Computed values

With HSE06, we obtain for a (0 0 1)-oriented surface of CaNi4Si6 in I-42m (8.4 Å film) a work function of 4.56 eV.
Calculations on La3Mn2Sb3O14 in R-3m with HSE06 yield a net magnetic moment of 0.45 μB/atom.
Calculations on a (1 0 1)-oriented surface of Ni4Cu5 in I4/mmm (9.5 Å film) with PBEsol yield a surface energy of 2.35 J/m2.
Calculations on Se substituting for V in scheelite-type ScVO4 in I41/a (1 in 8) with DD-RSH-CAM yield a theoretical gap between filled and empty levels of 3.845 eV, a net spin moment of the cell of 1 μB and a largest spin moment on one atom of 0.840 μB.
With vdW-DF-cx, we obtain for a (1 1 0)-oriented surface of CaLa2Ni2 in Cmmm (12.1 Å film) a theoretical band gap of 0.00 eV.
With r²SCAN, we obtain for neutral antisite copper on the magnesium sublattice (Cu_Mg) in KMgCuS2 in P2/c (40-atom cell) a net spin moment of the cell of 1 μB and a largest spin moment on one atom of 0.342 μB.
With HSE06+D3(BJ), we obtain for a sodium atom occupying a barium lattice site (Na_Ba) in BaSbSe2F in P2_1/c (1 in 8) a theoretical widest gap near the Fermi level of 1.686 eV and a theoretical gap between filled and empty levels of 0.000 eV.
With HSE06, we obtain for the (001) surface of Fe2GeO5 in Cmcm (14.2 Å film) an electron affinity of 5.99 eV.
Calculations on a (1 0 0)-oriented surface of CaTaIr in P4/nmm (8.9 Å film) with PBEsol yield a density of states within about 0.2 eV of the Fermi level of 1.086 states/eV per atom.
With r²SCAN, we obtain for a neutral antimony-site vacancy (V_Sb) in Cs3Rb2CuSb2 in R-3m (32-atom cell, from the pure elements) a formation energy of 3.99 eV.
With PBEsol, we obtain for a boron atom occupying a carbon lattice site (B_C) (next to 4 Si) in Ta2TiSi2C5 in P3m1 (1 in 15) a substitution energy of 0.70 eV.
With HSE06, we obtain for Pd2ZnIn in Fm-3m a theoretical band gap of 0.00 eV.
Calculations on neutral lithium in an interstitial position (Li_i) in Ba2ScBiO6 in R-3 (30-atom cell) with r²SCAN (remark: doubtful) yield a net spin moment of the cell of 0.935 μB.
With r²SCAN+SOC, we obtain for a neutral Pd-on-Mg antisite in Mg2Sc3Pd3 in P63/mcm (32-atom cell) a density of states within about 0.4 eV of the Fermi level of 0.716 states/eV per atom.
With r²SCAN+rVV10, we obtain for a sheet of PbO in P6_3mc (1 layer) a formation energy of -1.13 eV/atom.
Calculations on the (10-11) surface of Ta7Cr6 in R-3m (8.4 Å film) with HSE06 yield a density of states within about 0.2 eV of the Fermi level of 0.685 states/eV per atom.
Calculations on Nb4Co3PtGe4 in Pm with r²SCAN yield a volume of 14.4 Å³/atom.
With HSE06, we obtain for the (10-11) surface of Ti2Pd2Sn in R-3m (7.4 Å film) (remark: doubtful: it includes the strain energy of another functional's geometry) a surface energy of 1.68 J/m2.
With r²SCAN, we obtain for a (1 1 0)-oriented surface of PtNi5 in P4/mmm (10.9 Å film) a work function of 5.04 eV.
Calculations on a (100) film of CaIrP (about 8 Å thick (on the ordered crystal's own axes), with La for the outermost Ca) with r²SCAN yield a work function of 2.98 eV.
Calculations on the (100) surface of TaAlB in Cmcm (9.9 Å film) with HSE06 yield a work function of 4.50 eV.
With PBEsol, we obtain for a (0 1 0)-oriented surface of TiW3 in Immm (8.9 Å film) a theoretical band gap of 0.00 eV.
Calculations on an arsenic atom occupying a selenium lattice site (As_Se) (site 2 of 4) in TaWSe2Te2 in P3m1 (1 in 12) with rVV10 yield a substitution energy of 1.52 eV.
Calculations on a tin atom occupying a gallium lattice site (Sn_Ga) in CdGaSbTe in R3m (1 in 7) with PET-MAD-S 1.6 (machine-learned potential) yield a substitution energy of 0.62 eV.